We ran DFT-r2SCAN on TaNb3 [Fm-3m] and found that its DOS near E_F (about ±0.4 eV) is 1.321 states/eV per atom, its largest normal-mode wavenumber at the simulation cell's Brillouin-zone center is 207.3 1/cm and its mixing enthalpy (reference states: Nb and Ta, both in space group Im-3m) is 3.767 meV/atom. We ran PBE+U on HfTiVMoO8 [P2] and found that its DOS near E_F (about ±0.4 eV) is 0.262 states/eV per atom, its spin polarization near the Fermi level is 54.03 % and its largest single-site spin moment (m_max) is 1.780 Bohr magnetons. When substitutional O on the N site (next to 1 C, 3 Hf, 1 N and 3 Zr) in CHfN3Zr3 [P3m1, trigonal] (doped with 16.7% oxygen) is calculated with LAK, the DOS near E_F (about ±0.4 eV) is 0.228 states/eV per atom. When a neutral Se vacancy (site 4 of 4) in ordered Ta0.5Nb0.5WSe4 [P-6m2, hexagonal] (36 atoms per supercell) is calculated with GFN1-xTB (tight binding), the DOS near E_F (about ±0.4 eV) is 0.517 states/eV per atom. When substitutional Zn on the Ag site (site 1 of 2) in ε-Ag3Sn [Pmmn, orthorhombic] (sublattice concentration 1/24) is calculated with DFT-PBE, the DOS near E_F (about ±0.4 eV) is 0.271 states/eV per atom. When a neutral Zr vacancy (next to 8 As and 1 Se) in As3SeZr2 [P4mm, tetragonal] (24 atoms per supercell) is calculated with rVV10, the DOS near E_F (about ±0.4 eV) is 0.332 states/eV per atom. We ran DFT-PBEsol on substitutional Al on the Ga site (site 1 of 3) in CoGa8Lu2 [P4/mmm, tetragonal] (doped with 6.25% aluminum) and found that its DOS near E_F (about ±0.4 eV) is 0.348 states/eV per atom. When C4N4Ta3VZr4 [P3m1, trigonal] is calculated with DFT-PBEsol, the DOS near E_F (about ±0.4 eV) is 0.630 states/eV per atom and the spin polarization near the Fermi level is 1.52 %. We ran PBE+D4 on substitutional Cd on the In site (next to 12 In) in Ag4AuIn3 [P-6m2, hexagonal] (sublattice concentration 1/12) (remark: doubtful) and found that its DOS near E_F (about ±0.4 eV) is 0.305 states/eV per atom. When Co7Ge6Hf4 [Im-3m, cubic] is calculated with DFT-PBEsol, the DOS near E_F (about ±0.4 eV) is 0.441 states/eV per atom. We ran DFT-r2SCAN on fcc Ag (remark: doubtful) and found that its DOS near E_F (about ±0.4 eV) is 0.274 states/eV per atom. When CaRuN2 [R3m] is calculated with DFT-r2SCAN, the DOS near E_F (about ±0.4 eV) is 0.462 states/eV per atom. We ran DFT-PBEsol on Mo3RuSi8 [Cmmm, orthorhombic] and found that its DOS near E_F (about ±0.4 eV) is 0.334 states/eV per atom. When substitutional Sb on the Ge site (3-fold site) in CGe2Si [P3m1, trigonal] (sublattice concentration 1/18) is calculated with DFT-PBEsol, the DOS near E_F (about ±0.4 eV) is 0.186 states/eV per atom. When a neutral Ge-on-Mo antisite in MoGeSi [Pnma] (24-atom cell) is calculated with DFT-PBEsol, the DOS near E_F (about ±0.4 eV) is 0.269 states/eV per atom. When Cd substituting for Sn in Au2In3Sn [R3m] (1 in 4) is calculated with DFT-PBE, the DOS near E_F (about ±0.4 eV) is 0.346 states/eV per atom. When AsIn2N [P-4m2, tetragonal] is calculated with PBE+D3(BJ) (remark: doubtful), the DOS near E_F (about ±0.4 eV) is 0.147 states/eV per atom. We ran rev-vdW-DF2 on Br substituting for S (next to 3 Ta) in TaMoS4 [P-6m2] (1 in 16) and found that its DOS near E_F (about ±0.4 eV) is 0.243 states/eV per atom. When substitutional As on the Si site (site 2 of 7) in Si7Sn5 [Cm, monoclinic] (doped with 14.3% arsenic) is calculated with DFT-PBEsol, the DOS near E_F (about ±0.4 eV) is 0.252 states/eV per atom. When B substituting for C (site 2 of 4) in NbSi3C4 [P3m1] (1 in 16) is calculated with DFT-PBE, the DOS near E_F (about ±0.4 eV) is 0.229 states/eV per atom. We ran DFT-PBE on GePdPt3Si3 [Pm, monoclinic] (remark: doubtful: the average over energy may be far from the value at the Fermi level itself, and can even change the other way) and found that its DOS near E_F (about ±0.4 eV) is 0.268 states/eV per atom. We ran DFT-PBEsol on a neutral P vacancy in CoNb4P [P4/mcc, tetragonal] (24 atoms per supercell) and found that its DOS near E_F (about ±0.4 eV) is 1.001 states/eV per atom. We ran WC on substitutional Br on the Se site in a sheet of Se2V (doped with 12.5% bromine) and found that its DOS near E_F (about ±0.4 eV) is 0.566 states/eV per atom, its spin polarization near the Fermi level is -13.75 %, its total spin magnetic moment of the cell is 3.003 Bohr magnetons and its largest single-site spin moment (m_max) is 1.044 Bohr magnetons. When Nb [Im-3m] is calculated with r2SCAN+rVV10 (remark: doubtful), the DOS near E_F (about ±0.4 eV) is 1.359 states/eV per atom.